Computed values

Crystal	Case	Theory	Remark	Nuclear quadrupole coupling constant C_Q of ²H [MHz]	Electric-field-gradient (EFG) asymmetry η
a-InZnO (In:Zn = 1:5)	H atom (neighbours Zn at 1.70 Å (which has 3 O), Zn at 1.98 Å (3 O), In at 2.11 Å (4 O); nearest O at 2.80 and 2.84 Å) at an O vacancy holding two H (charge +2; as one H on metal and a hydroxyl; the missing O was bonded to 1 In and 3 Zn; nearest metals Zn at 1.9 Å, Zn at 2.2 Å, In at 2.3 Å, Zn at 2.8 Å and Zn at 3.1 Å)	DFT (r2SCAN)	such values missed their lab check, which had only other elements; a learned potential made the glass	0.045	0.54